Simulation summary

Crystal  Symmetry  System  Theory  Remark  Result
atomic Si overlayer on the Co-Si co-terminated (100) face of CoSi  -  1.17 nm² cell  RPBE//rev-vdW-DF2  not checked against measurements  mean formation energy per adsorbate (0.9 per nm², against SiH4(g) and H2(g)) -0.05 eV; mean formation energy per adsorbate (2.6 per nm², against SiH4(g) and H2(g)) -0.19 eV; mean formation energy per adsorbate (12.8 per nm², against SiH4(g) and H2(g)) -0.14 eV; mean formation energy per adsorbate (13.7 per nm², against SiH4(g) and H2(g)) -0.12 eV; mean formation energy per adsorbate (15.4 per nm², against SiH4(g) and H2(g)) -0.06 eV
clean Si(001)-(2×1) surface, εxx = εyy = +1.5%  -  reaction Ge (adatom) + Si (top layer) → Ge (top layer) + Si (adatom) (an adatom's exchange into the top layer), 2.44 nm² cell  transition-state theory on rev-vdW-DF2//r2SCAN+rVV10  not checked against measurements; a bare dimer is flat rather than buckled in some state; a spin crossing wasn't calculated; its electronic state is in doubt; on this stretched face a flat dimer may be lower  log10 of the rate constant of crossing the barrier in s⁻¹ (from an intermediate, 400 °C) 5.1; log10 of the rate constant of crossing the barrier in s⁻¹ (from an intermediate, 600 °C) 6.9; log10 of the rate constant of crossing the barrier in s⁻¹ (from an intermediate, 800 °C) 8.1; log10 of the rate constant of crossing the barrier in s⁻¹ (from an intermediate, 1000 °C) 8.9
Os (hcp) bicrystal with a (101̄5) symmetric tilt boundary, rotation axis [12̄10]  -  -  RPBE  not checked against measurements  work of separation 4.40 J/m²
bare W(110) surface  -  (diisopropylamino)silane adsorbed, 1.13 nm² cell, gas at 10 Pa  transition-state theory on rev-vdW-DF2//r2SCAN+rVV10  this method missed its lab check on desorption  log10 of the equilibrium fractional coverage by the intact molecule, ignoring reactions (250 °C) 0.0
Pca2_1 ZrO₂ (001) slab in vacuum (6 cation layers)  -  polar axis c, with 1 × (Cl⁻ added on the positive face and H⁺ added on the negative face) per 27 Å² cell  r2SCAN+rVV10  not checked against measurements; rough, as the bare film leaves this phase  energy change from the bare film (per pair of charges put on the faces, taking up HCl, negative if favorable) -2.005 eV
gaseous ZrCl3(SMe)  -  name: trichloro(methanethiolato)zirconium  binary-encounter-Bethe (BEB) theory on Hartree-Fock orbitals with an ωB97M-V threshold  not checked against measurements; Hartree-Fock's electronic state may differ from DFT's  total electron-impact ionization cross section at 10 eV 0.0326 Å²; total electron-impact ionization cross section at 12 eV 0.424 Å²; total electron-impact ionization cross section at 15 eV 2.23 Å²; total electron-impact ionization cross section at 20 eV 6.87 Å²; total electron-impact ionization cross section at 30 eV 12.9 Å²; total electron-impact ionization cross section at 50 eV 17.7 Å²
amorphous In-Ga oxide (In:Ga = 1:2)  -  Ga atom (neighbours O at 1.80, 1.84, 1.99 and 2.05 Å; H at 1.68 Å; nearest metal Ga at 2.79 Å; 1.68 Å from the defect) at an O vacancy holding one H (charge -1; as H on metal; the missing O was bonded to 4 Ga; nearest metals Ga at 1.7 Å, Ga at 2.0 Å, Ga at 2.2 Å, Ga at 2.2 Å and Ga at 3.3 Å)  r2SCAN  such values missed their lab check; a learned potential made the glass; it may ionize in a larger cell; metals trap two of the electrons, and in HSE06 such forms are almost never as stable as charge +1  quadrupole coupling C_Q of ⁷¹Ga -23.4 MHz; field-gradient asymmetry η 0.33
pair of neutral P and Os atoms in vacuum  -  lowest electronic state found, head-on collision, by centre-of-mass energy  scalar-relativistic Hartree-Fock  not checked against measurements  distance of closest approach (at 1000 eV) 0.578 Å; distance of closest approach (at 3000 eV) 0.4065 Å
low-density a-InGaZnO₄ (ρ = 5.24 g/cm³)  -  In atom (bonded to 6 O; 2.57 Å from the defect) at interstitial H (charge -1; as a hydroxyl; nearest metals In at 2.6 Å, In at 2.6 Å, Ga at 2.7 Å, Ga at 2.8 Å and In at 2.8 Å)  r2SCAN  not checked against measurements; a learned potential made the glass; metals trap two of the electrons, and in HSE06 such forms are almost never as stable as charge +1; without the cell's charged background, about 0.2 eV higher per unit of positive charge; with the core hole its sign may differ  initial-state In 1s binding-energy shift (relative to its element's mean in the defect-free film) 0.08 eV; initial-state In 1s binding-energy shift (relative to the same atom without the defect) -0.01 eV
amorphous SiO2 with 4.1 OH per nm²  -  Hf atom (bonded to 4 Cl, and to 2 O of the surface) of intact adsorbed HfCl4, coverage 0.69 per nm²  HSE06 ΔSCF on r2SCAN+rVV10 geometries  not checked against measurements; one small patch, and a learned potential made the glass; the surface is metastable, as it has a lower form; less sure for a transition metal in a compound  core-level Hf 4f7/2 binding-energy shift (relative to Hf bonded to 4 Cl in gaseous HfCl4) -1.27 eV
the gas-phase ion-pair formation e⁻ + BaBr → Ba⁺ + Br⁻ + e⁻  -  -  r2SCAN-D4//ωB97X-D3(BJ)  not checked against measurements  thermochemical threshold energy at 0 K 6.05 eV
pair of neutral Co and Ir atoms in vacuum  -  lowest electronic state found, positive if the Ir end is positive  scalar-relativistic r2SCAN  -  dipole moment (1.4 Å apart) 0.19 D; dipole moment (1.5 Å apart) -0.04 D; dipole moment (1.6 Å apart) -0.51 D; dipole moment (1.8 Å apart) -1.37 D; dipole moment (2 Å apart) -0.10 D
pair of neutral Ca and Br atoms in vacuum  -  lowest electronic state found, classical scattering by the repulsive part of the potential, Br striking Ca at rest, by laboratory energy  scalar-relativistic r2SCAN  not checked against measurements  nuclear stopping cross section (at 299 eV) 563 eV Å²; nuclear stopping cross section (at 898 eV) 981 eV Å²; nuclear stopping cross section (at 2994 eV) 1580 eV Å²; nuclear stopping cross section (at 8981 eV) 2310 eV Å²
the aqueous cleavage of the Si-N bond of Si(NHSiH3)3-NH2 (a cluster model of silicon nitride) by water (helped by acetic acid)  -  3 further explicit waters, etchant at 1 mol/L, associative path  r2SCAN-D4/SMD//B3LYP-D4  this method missed its lab check; in ωB97M-V/SMD it lies below a neighboring minimum, so is no barrier from that side  Gibbs energy of the second transition state relative to the separated reactants (H transfer, 25 °C) 2.8 kJ/mol; Gibbs energy of the third transition state relative to the separated reactants (Si-N breaks, 25 °C) 6.9 kJ/mol
monoclinic HfO₂  P2₁/c, monoclinic  Ti_Hf, charge -1, spin 1/2, about C1 symmetry, nucleus: Ti with 7 O at 2.03 to 2.32 Å, part of the defect and with the most spin  DD-PBE0 on HSE06 geometries  not checked against measurements  quadrupole coupling eQVzz/h of ⁴⁷Ti 63.1 MHz
the gas-phase ion-pair formation e⁻ + TaCl3Br2 → TaCl2Br2⁺ + Cl⁻ + e⁻  -  -  ωB97M-V//ωB97X-D3(BJ)  not checked against measurements  thermochemical threshold energy at 0 K 7.04 eV
Si-terminated C54 TiSi₂(111) slab with Ir substituted at one Si site 0.6 Å below the surface  -  axes a < b < c, Ir relaxes off the site  BEEF-vdW on rescaled rev-vdW-DF2 geometries  the same calculation in rev-vdW-DF2 missed its lab check on pure metals; the clean surface is partly reconstructed; metastable, as a structure with a displaced host atom lies lower  substitution energy (Ir taken from solid Ir, Si returned to solid Si) 0.52 eV; segregation energy (from the like site 4.4 Å deep, negative if this site is favored) -0.06 eV
pristine Ru(0001)  -  surface Ru atom (bonded to 9 Ru, and to O of the adsorbate; 0.1 Å above the adsorbate-free surface's top heavy atom; one of 4 alike) beside the adsorbed product of the step MoO2Cl2 → MoOCl2* + O*, coverage 0.99 per nm²  r2SCAN on r2SCAN+rVV10 geometries  the product may have lower forms  Bader charge of Ru (ground state) 0.26 e; Bader charge of Ru (with the core hole, counting its charge) -0.05 e; range of the initial-state Ru 3d5/2 shifts over the like atoms (highest less lowest) 0.10 eV
Cu  Fm-3m  solute Mo on the (111) surface, unreconstructed, with the B step (close-packed, with a triangular microfacet), on the vicinal (332) surface with terraces 11.7 Å wide, one Mo per 7.6 Å of step, with Mo as an adatom on the terrace  PBEsol  converged only to about 0.04 eV  change in the work function from the clean surface's -0.57 eV
Ru2Al3  I4/mmm  Cl trapped at a vacancy of Al, the lowest of the inequivalent Al sites, Cl next to 4 Ru and 5 Al  RPBE on rescaled r2SCAN geometries  not checked against measurements  binding energy of interstitial Cl to the vacancy (positive if they attract, without zero-point energy) 4.28 eV; binding energy of interstitial Cl to the vacancy (positive if they attract, with zero-point energy from r2SCAN) 4.29 eV
dissociation of adsorbed CH₃C(CH₃)N into adsorbed CH₃C(CH₂)N and H on Co(0001)  -  -  harmonic transition-state theory on r2SCAN+rVV10//rev-vdW-DF2  the same calculation in rev-vdW-DF2 missed its lab check on barriers  log10 of the forward rate constant in s⁻¹ (200 °C) 3.1; log10 of the forward rate constant in s⁻¹ (300 °C) 4.7; log10 of the forward rate constant in s⁻¹ (400 °C) 5.9; log10 of the backward rate constant in s⁻¹ (300 °C, per site at unit coverages) 2.4
Lu₆MoSb₂  P6̄2m, hexagonal  r2SCAN structure  PBEsol + Boltzmann transport with a constant mean free path  the same calculation in r2SCAN missed its lab check; without dispersion, so weakly bound layers or chains may lie too far apart; so anisotropic that a polycrystal's value can lie far from the mean  apparent carrier density from the size of the mean Hall coefficient at 295 K 0.579 ×10²² cm⁻³; Hall mobility at 295 K per nm of mean free path 1.43 cm²/(V s)
CaF₂  Fm3̄m, cubic  O_F–Hᵢ pair, charge 0, C3v symmetry, atom: the defect's O, with 1 H, 4 Ca and 6 F as neighbours  r2SCAN  -  on-site force constant (stiffest axis, with all other atoms held) 54.5 eV/Å²; on-site force constant (middle axis, with all other atoms held) 6.27 eV/Å²; on-site force constant (softest axis, with all other atoms held) 6.21 eV/Å²
an isolated pair of neutral Kr and Rh atoms  -  lowest electronic state found, relative to the separate atoms  scalar-relativistic LDA  not checked against measurements  interaction energy (0.7 Å apart) 780.6 eV; interaction energy (0.8 Å apart) 482.5 eV; interaction energy (0.9 Å apart) 298.3 eV; interaction energy (1 Å apart) 183.8 eV; interaction energy (1.1 Å apart) 114.5 eV; interaction energy (1.2 Å apart) 71.83 eV